Calculated properties

Compound	Space group	Theory	Remark	ΔEf [eV per atom]	observed
ReWNb₂Te₈	Pmm2, no. 25	HSE06	doubtful: it includes the strain energy of another functional's geometry	-0.28	-
Zr₈C₄N	P4̄m2, no. 115	PBEsol	-	-0.89	-
La2Mo2C3	C2/m	SCAN	doubtful: it includes the strain energy of another functional's geometry	-0.27	-
ordered Cs₀.₅Na₀.₅Mg₀.₅Cd₀.₅Bi	Pmm2, no. 25	rev-vdW-DF2	doubtful: it includes the strain energy of another functional's geometry	-0.37	-
ordered Sn₀.₂₅Ge₀.₇₅Se₀.₇₅Te₀.₁₂₅S₀.₁₂₅	Imm2, no. 44	PET-OMat-S (machine-learned potential)	-	-0.24	-
TlAg2BiCl6	R-3	HSE06	-	-0.88	-
Ni₃La₂	P3̄m1, no. 164	SevenNet-l3i5 (machine-learned potential)	-	-0.30	-
mercury sulfide (HgS)	P6₃/mmc, no. 194	rev-vdW-DF2	-	0.00	HgS (α, P3121): formation enthalpy = -58 kJ/mol
HfAg8	I4/mmm	SevenNet-0 (machine-learned potential)	-	0.02	-
Ta₄AuC₂Bi	P6̄m2, no. 187	PBEsol	-	-0.32	-
SrBaO4	C2/m	HSE06	-	-1.95	-
NbSn	R-3m	r2SCAN+rVV10	doubtful: it includes the strain energy of another functional's geometry	0.08	-
Bi₂Sr₂O₇	Imma, no. 74	r2SCAN	-	-1.91	-
Co₃ZrSc₂	P4/mmm, no. 123	r2SCAN	doubtful	-0.36	-
Si6S5	C2/m	PET-OMat-S (machine-learned potential)	-	0.05	-
V2TiTa2C5	R3m	SevenNet-l3i5 (machine-learned potential)	-	-0.62	-
zinc selenide (ZnSe)	Fm3̄m, no. 225	r2SCAN-L	-	-0.48	ZnSe (F-43m): formation enthalpy = -163 kJ/mol (298 K)
InCoZrMg	F4̄3m, no. 216	SevenNet-0 (machine-learned potential)	-	-0.05	-
ZnGa4As4S	R3m	WC	doubtful: it includes the strain energy of another functional's geometry	-0.40	-
TlNbHf₂	Cmcm, no. 63	PBEsol	-	-0.01	-
AgSrO₂	P4/mmm, no. 123	r2SCAN	-	-1.70	-
V₂ZnS₆	C2/m, no. 12	optB88-vdW	doubtful: it includes the strain energy of another functional's geometry	-0.98	-
zinc diarsenide (ZnAs₂)	Pna2₁, no. 33	LAK	doubtful: it includes the strain energy of another functional's geometry	-0.25	ZnAs2 (P21/c): formation enthalpy = -7.6 kcal/mol (298 K)
Rh2CoBi	I4/mmm	r2SCAN	-	0.06	-
Mg2Y2MnS6	C2/m	PBEsol	-	-1.56	-
MoFePb₂O₆	I4/m, no. 87	PBEsol	-	-1.54	-
HgAuY₄	P4/mmm, no. 123	MACE-MPA-0 (machine-learned potential)	-	-0.43	-
CrAu5	C2/m	r2SCAN	doubtful: it includes the strain energy of another functional's geometry	-0.04	-
BiScBa₂O₆	R3̄, no. 148	r2SCAN	-	-2.71	-
ordered V₃Al₀.₅Ga₀.₅	Amm2, no. 38	LDA	doubtful: it includes the strain energy of another functional's geometry	-0.15	-
CoHfYGe₂	I4̄m2, no. 119	MACE-MPA-0 (machine-learned potential)	-	-0.60	-
TeSeO4	C2	r2SCAN+D3(BJ)	doubtful: it includes the strain energy of another functional's geometry	-0.88	-